First-principles data

With MACE-MPA-0 (machine-learned potential), we obtain for BaCaSn$_{2}$O$_{6}$ [P4/mmm] a single-crystal elastic constant C44 of 69.53 GPa, a VRH Poisson's ratio of 0.262, a longitudinal sound speed in the polycrystalline material of 6.417 km s⁻¹, an aggregate shear-wave velocity V$_{S}$ of 3.642 km s⁻¹ and a Θ$_{D}$ (elastic) of 499.7 K. With SevenNet-l3i5 (machine-learned potential), we obtain for Zr3Co3GeSi2 [P-6] a single-crystal elastic constant C44 of 80.33 GPa, a VRH Poisson's ratio of 0.343, a longitudinal sound speed in the polycrystalline material of 5.850 km s⁻¹, an aggregate shear-wave velocity V$_{S}$ of 2.862 km s⁻¹ and a Θ$_{D}$ (elastic) of 387.6 K.